Task: estimate the PBEsol ΔSCF on r2SCAN+rVV10 geometries result for a surface Al atom (bonded to 3 O, and to Cl of the adsorbate; 1.7 Å below the adsorbate-free surface's top heavy atom) beside reacted SiH2Cl2 (split into ClH3OSi (with OH from the slab, with no bond to the surface) and Cl (on Al)) on hydroxylated α-Al2O3(0001), with 5.1 terminal OH and 5.1 bridging OH per nm² (coverage 0.73 per nm²) (remark: its lab check passed, but had no case like this; its calibration, in a metal, may not carry over; other products may be lower).
Answer: Al 2p3/2 BE (vs. E_vac of the adsorbate-free surface, one-point calibration to experiment) 79.59 eV

Task: estimate the r2SCAN ΔSCF on r2SCAN+rVV10 geometries result for an Al atom (in C4H10AlO; bonded to O and C, and to Ge of the surface) of the adsorbed product of the step Ge-H* + AlMe2(OiPr) → Ge-AlMe(OiPr)* + CH4 on Ge(100)-(2×1), with one H on each dimer atom (coverage 0.78 per nm²) (remark: its lab check passed, but had no case like this; its calibration, in a metal, may not carry over; the product may have lower forms).
Answer: Al 2p3/2 BE (vs. E_vac of the adsorbate-free surface, one-point calibration to experiment) 78.13 eV

Task: estimate the PBEsol ΔSCF on r2SCAN+rVV10 geometries result for a surface Al atom (bonded to 9 Al, and to O of the adsorbate; level with the adsorbate-free surface's top heavy atom; one of 2 alike) beside reacted H2O2 (split into H2O (on Al) and O (on Al)) on clean (111) surface of aluminum (areal coverage of 0.91 per square nanometer) (remark: its lab check passed, but had no case like this; other products may be lower).
Answer: Al 2p3/2 core-level binding energy (CLBE, Fermi-level reference, aligned to one measured peak) 73.11 eV and Al 2p3/2 chemical shift referenced to the substrate's own Al 2p3/2 line 0.46 eV

Task: estimate the HSE06 ΔSCF on r2SCAN+rVV10 geometries result for an Al atom (bonded to 3 Cl, and to O of the surface) of intact adsorbed AlCl3 on bare monoclinic ZrO2(-111) (coverage 0.75 per nm²) (remark: its lab check passed, but had no case like this; its calibration, in a metal, may not carry over; at best metastable, as a reacted form is lower).
Answer: Al 2p3/2 BE (vs. E_vac of the adsorbate-free surface, one-point calibration to experiment) 79.71 eV

Q: What does r2SCAN ΔSCF on r2SCAN+rVV10 geometries give for a surface Al atom (bonded to 3 N and F; 1.8 Å below the adsorbate-free surface's top heavy atom) beside intact adsorbed WF6 on AlN (0001) face with adsorbed fluorine (F/top-layer Al atomic ratio = 0.75) (areal coverage of 1.00 per square nanometer) (remark: its lab check passed, but had no case like this; the slab has an unscreened polarization field; the slab's own field lowers the top's lines by roughly 0.55 eV against the substrate's; its calibration, in a metal, may not carry over; a bond of the surface opens)?
A: The Al 2p3/2 BE (vs. E_vac of the adsorbate-free surface, one-point calibration to experiment) is 80.93 eV.

Q: What does r2SCAN ΔSCF on r2SCAN+rVV10 geometries give for an Al atom (bonded to 2 C and Cl, and to F of the surface) of intact adsorbed AlMe2Cl on F-terminated m-HfO2(-111) (18.3 F nm⁻²) (areal coverage of 0.76 per square nanometer) (remark: its lab check passed, but had no case like this; the surface is metastable, as it has a lower form; its calibration, in a metal, may not carry over; a bond of the surface opens)?
A: The Al 2p3/2 BE (vs. E_vac of the adsorbate-free surface, one-point calibration to experiment) is 79.70 eV.

Q: What does RPBE ΔSCF on r2SCAN+rVV10 geometries give for an Al atom (bonded to 3 H and N, and to 3 Cu of the surface) of intact adsorbed AlH3(NEtMe2) on clean (111) surface of copper (areal coverage of 1.14 per square nanometer) (remark: its lab check passed, but had no case like this; its calibration, in a metal, may not carry over; at best metastable, as a reacted form is lower)?
A: The Al 2p3/2 core-level binding energy (CLBE, Fermi-level reference, aligned to one measured peak) is 73.33 eV.

Q: What does HSE06 ΔSCF on r2SCAN+rVV10 geometries give for an Al atom (bonded to O and 2 C, and to O of the surface) of intact adsorbed AlMe2(OiPr) on OH-covered 4H-SiC (0001) face (one OH per topmost silicon atom) (areal coverage of 1.02 per square nanometer) (remark: its lab check passed, but had no case like this; an idealized termination; its calibration, in a metal, may not carry over)?
A: The Al 2p3/2 BE (vs. E_vac of the adsorbate-free surface, one-point calibration to experiment) is 77.87 eV.